{"compound": "rhombohedral BaCa2MgZn4", "space_group": "#166", "method": "r²SCAN", "minimum magnesium–zinc bond distance d_min [Å]": 2.72, "minimum calcium–zinc bond distance d_min [Å]": 2.93, "minimum barium–zinc bond distance d_min [Å]": 3.46}
{"compound": "rhombohedral ZrTiCN", "space_group": "#160", "method": "r²SCAN", "minimum titanium–carbon bond distance d_min [Å]": 2.18, "minimum titanium–nitrogen bond distance d_min [Å]": 2.21, "minimum zirconium–nitrogen bond distance d_min [Å]": 2.28}
{"compound": "orthorhombic Mn3Rh", "space_group": "#71", "method": "r²SCAN", "smallest manganese–manganese separation d_min [Å]": 2.64, "minimum manganese–rhodium bond distance d_min [Å]": 2.68}
{"compound": "tetragonal MnRu4Al5", "space_group": "#123", "method": "r²SCAN", "minimum ruthenium–aluminum bond distance d_min [Å]": 2.50, "minimum manganese–aluminum bond distance d_min [Å]": 2.67}